At the HSE06 hybrid DFT level, the (110) surface of Rh2CoAl3 [P4/mmm] (8.3 Å film) shows a density of states within about 0.2 eV of the Fermi level of 0.251 states/eV per atom, a spin polarisation near the Fermi level of -2.82 % and a largest spin moment on one atom of 1.535 μB.